{"compound": "C10H8Cl2N2OSV", "space_group": "P-1, triclinic", "method": "r2SCAN+rVV10", "volume [Å³/atom]": 12.1}
{"compound": "Li2CaUTe4", "space_group": "P2/m", "method": "r2SCAN+rVV10", "normalized first moment of the occupied Te 5p projected density of states about E_F [eV]": -2.37}
{"compound": "MnVF5·2H2O", "space_group": "Imma, orthorhombic", "method": "r2SCAN+U", "V_zz(Mn) [×10²¹ V/m²]": -2.92, "asymmetry parameter of the electric field gradient at Mn": 0.70, "size of the Mn NMR quadrupolar coupling C_Q [MHz]": 23.3, "highest Mn NQR frequency [MHz]": 6.48, "V_zz(V) [×10²¹ V/m²]": -9.42, "asymmetry parameter of the electric field gradient at V": 0.07}
{"compound": "TiCsGeI6", "space_group": "C2, monoclinic", "method": "HSE06", "calculated energy gap [eV]": 1.95}
{"compound": "CrN4H12ICl2", "space_group": "C2/m, monoclinic", "method": "r2SCAN+U+rVV10", "crystallographic density D_x [g cm⁻³]": 2.29}
{"compound": "Ba2OSe", "space_group": "Pmn2_1, orthorhombic", "method": "r2SCAN+rVV10", "modulus of rigidity (G) [GPa]": 19.5, "Young's modulus (Y) [GPa]": 51.6, "Poisson coefficient": 0.32, "crystallographic density D_x [g cm⁻³]": 5.38, "K [GPa]": 48.6, "universal anisotropic index": 0.30}
{"compound": "NdSeCl", "space_group": "Pnma, orthorhombic", "method": "r2SCAN+rVV10", "remark": "4f levels left out", "ΔE_hull [meV/atom]": 35, "crystallographic density D_x [g cm⁻³]": 5.01}
{"compound": "Ni2Si", "space_group": "Pmmn, orthorhombic", "method": "r2SCAN", "average volume of nickel atoms by Bader partitioning [Å^3]": 10.8, "average volume of silicon atoms by Bader partitioning [Å^3]": 10.8}
{"compound": "Al2NiMn", "space_group": "P4/mmm, tetragonal", "method": "r2SCAN", "volume [Å³/atom]": 12.7}
{"compound": "CaGeBr", "space_group": "R-3m, rhombohedral", "method": "r2SCAN+rVV10 shifted to the HSE06 gap", "ordinary index n_o at 589 nm (E ⊥ c)": 3.72, "n_c(589 nm)": 2.76}
{"compound": "Ni2YCaSi4", "space_group": "Amm2, orthorhombic", "method": "r2SCAN", "reflectance trough wavelength [nm]": 690, "reflectivity at the dip [%]": 40}
{"compound": "(H3O)2SnCl6·8H2O", "space_group": "P2_1/c, monoclinic", "method": "r2SCAN+rVV10", "V_zz(Sn) [×10²¹ V/m²]": -2.57, "asymmetry parameter of the electric field gradient at Sn": 0.25}